We ran rev-vdW-DF2 on CaLaIrZn (space group Amm2) and found that its density of states N(E) averaged over approximately EF ± 0.2 eV is 0.694 states/eV per atom and its mean Fermi speed is 3.525 10⁵ m/s.

When Ni3Ir (space group Immm) is calculated with DFT-PBEsol, the density of states N(E) averaged over approximately EF ± 0.2 eV is 1.783 states/eV per atom and the mean Fermi speed is 1.968 10⁵ m/s.

When Al2FeSr (space group Cmcm) is calculated with DFT-HSE06 (remark: not the ground state), the density of states N(E) averaged over approximately EF ± 0.2 eV is 0.412 states/eV per atom, the spin polarisation of the electronic states near the Fermi level is -11.37 % and the maximum atom-resolved spin moment is 3.014 μB.

We ran r2SCAN+SOC on Fe3Si (space group Fm-3m) and found that its density of states N(E) averaged over approximately EF ± 0.2 eV is 0.743 states/eV per atom, its maximum atom-resolved spin moment is 2.609 μB and its highest atom-resolved orbital moment mL in absolute value is 0.049 μB. As measured, it has an ordered moment of 2.2 μB (D0_3 (AlFe3 type), for Fe, 0 K, C site).

When Hf3B2N (space group P-3m1) (keeping the Hf3C2N lattice) is calculated with DFT-PBEsol, the density of states N(E) averaged over approximately EF ± 0.2 eV is 0.223 states/eV per atom.

When AlLiNb4C2 (space group P-6m2) is calculated with DFT-PBEsol, the density of states N(E) averaged over approximately EF ± 0.2 eV is 0.554 states/eV per atom.

We ran DFT-PBEsol on TiV2Co (space group Immm) and found that its density of states N(E) averaged over approximately EF ± 0.2 eV is 0.975 states/eV per atom, its mean Fermi speed is 2.680 10⁵ m/s, its G_VRH is 69.43 GPa, its VRH Young's modulus is 186.3 GPa, its VRH Poisson's ratio is 0.342 and its polycrystalline longitudinal sound velocity is 6.531 km s⁻¹.

When SnTe2 (space group P63mc) (+3% [0001] uniaxial strain) is calculated with r2SCAN+rVV10, the density of states N(E) averaged over approximately EF ± 0.2 eV is 0.370 states/eV per atom.

We ran HSE12s on Co3Pd2Fe3 (space group P3m1) (on the lattice of Co3Pd2Ge3) and found that its density of states N(E) averaged over approximately EF ± 0.2 eV is 0.388 states/eV per atom, its spin polarisation of the electronic states near the Fermi level is -50.32 % and its maximum atom-resolved spin moment is 3.534 μB.

When InZnAgPd (space group F-43m) is calculated with r2SCAN+SOC, the density of states N(E) averaged over approximately EF ± 0.2 eV is 0.269 states/eV per atom and the mean Fermi speed is 13.05 10⁵ m/s.

When Mo2VC2 (space group R-3m) is calculated with LDA (VWN), the density of states N(E) averaged over approximately EF ± 0.2 eV is 0.554 states/eV per atom.

When PdCr2Te6 (space group P-31m) (P = 8 GPa) is calculated with OFR2, the density of states N(E) averaged over approximately EF ± 0.2 eV is 0.374 states/eV per atom, the spin polarisation of the electronic states near the Fermi level is 35.81 % and the maximum atom-resolved spin moment is 2.700 μB.